P_C–H complex near the SiO2/4H-SiC(11-20) interface (2.1 Å into the 4H-SiC from interface 1) was studied in HSE06 hybrid DFT (remark: one site in one model; its depth differs with its charge), where its net spin magnetic moment in charge state +1 equals 1 Bohr magnetons and its peak single-atom spin from Hirshfeld population analysis, on C, in the +1 charge state equals 0.54 Bohr magnetons. Within HSE06 hybrid DFT, a vacancy on the Ga site near the interface of SiO2 on both polar surfaces of GaN (1.2 Å into the GaN from interface 2, the N face, (000-1), of GaN against SiO2, at a site bonded to 4 N) (remark: one site in one model; the defect moves or rebonds away from this site) is found to have a net spin magnetic moment in charge state -2 of 1 Bohr magnetons, a shortest N···N separation across the vacancy, charge state -2 of 2.82 Å and a peak single-atom spin from Hirshfeld population analysis, on N, in the -2 charge state of 0.68 Bohr magnetons. an O vacancy with added H and F near the interface of SiO2 on Si0.75Ge0.25(001) strained to Si (0.3 Å into the Si0.75Ge0.25 from interface 1) was studied in HSE06 hybrid DFT (remark: one site in one model), where its net spin magnetic moment in charge state +1 equals 1 Bohr magnetons and its peak single-atom spin from Hirshfeld population analysis, on Ge, in the +1 charge state equals 0.35 Bohr magnetons.